When Au2SnSb (Fd-3m, no. 227) is calculated with PET-OMAD-S (machine-learned potential), the mean atomic volume is 22.6 Å3/atom.
When ScRhCoSi2 (F222, no. 22) is calculated with SevenNet-0 (machine-learned potential), the shear modulus (VRH average) is 45.41 GPa, the Hill-averaged Young's modulus is 124.5 GPa, the maximum zone-centre phonon frequency ω_max of the modelled cell is 474.1 cm^-1, the energy relative to the I-4m2 ordering is -8.283 meV per atom, the isotropic Poisson ratio (VRH) is 0.371 and the polycrystalline P-wave velocity is 6.108 km/s.
When Sc4Ag2LiAl (R-3m, no. 166) is calculated with HSE06 hybrid DFT, the K0 is 71 GPa.
When InB7P6As2 (P3m1, no. 156) is calculated with DFT-LDA, the DOS within ~0.4 eV of EF is 0.114 states/eV per atom.
In the lab, Hf0.5Ti0.5O2 (orthorhombic, Pbcn) shows an optical gap of 3.42 eV (nanostructure, nanocrystalline sputtered film, allowed indirect transition, optical transmission). We ran WC on ordered Hf0.5Ti0.5O2 (P-421m, no. 113) and found that its calculated band gap is 2.37 eV.
We ran r2SCAN meta-GGA on Fe4CoBi4 (I4/m, no. 87) (with the lattice vectors of Fe4CoSb4) and found that its ⟨dNN⟩ is 2.548 Å and its average distance from the Bi site to its 6 nearest neighbors is 2.783 Å.
We ran HISS on C23H6F10O2S2 (P-1, no. 2) (under 1 GPa) (remark: doubtful) and found that its harmonic average of the effective mass of holes over crystal directions is 2.067 m0.
We ran PET-OMat-S (machine-learned potential) on Hf3B2 (P4/mbm) and found that its mean atomic volume is 14.6 Å3/atom.